Computed values

Task: estimate the RPBE on rescaled r2SCAN geometries result for F trapped at a vacancy of O in RuO2 (P42/mnm) (F next to 3 Ru and 1 O) (remark: not checked against measurements; run without spin, though r2SCAN would give the crystal moments).
Answer: Eb of interstitial F to the vacancy (no ZPE, Eb > 0 for attraction) 6.02 eV and vacancy trap binding energy for the fluorine interstitial (attraction positive, r2SCAN ZPVE included) 6.03 eV

Q: What does r2SCAN+rVV10 on rescaled r2SCAN geometries give for fluorine trapped by the tungsten vacancy in CW₂ (P3̄1m, no. 162) (F adjacent to 3 W and 1 C) (remark: not checked against measurements)?
A: The Eb of interstitial F to the vacancy (no ZPE, Eb > 0 for attraction) is 1.98 eV and the vacancy trap binding energy for the fluorine interstitial (attraction positive, r2SCAN ZPVE included) is 1.95 eV.